dangling bond on an As atom back-bonded to two Ga atoms close to the As-terminated GaAs(001)/Al₂O₃ interface, d = 0.7 Å into GaAs, interface 1: upper As-term. GaAs(001)/Al₂O₃ / HISS (remark: one site in one model; the same calculation in HSE06 failed its lab check on Si and SiC) / (+1/-1) charge transition level above the VBM of GaAs: 1.03 eV
a Ga dangling bond (backed by three As) with added H near the interface of HfO2 on GaAs(110), 0.9 Å into the GaAs from interface 1, the upper (110) face of GaAs against HfO2 / TASK (remark: one site in one model; a lower structure may be missing; the same calculation in HSE06 missed its lab check) / (0/-2) charge transition level above the VBM of GaAs: 1.37 eV